DFT results

HSE06+D3 run on Cd5TeS4 (space group I-4) finished: theoretical VBM–CBM gap = 1.97 eV [experiment: CdS0.8Te0.2 (alloy, wurtzite, P63mc): optical gap = 2.0 eV (film, direct allowed transition, optical transmission)]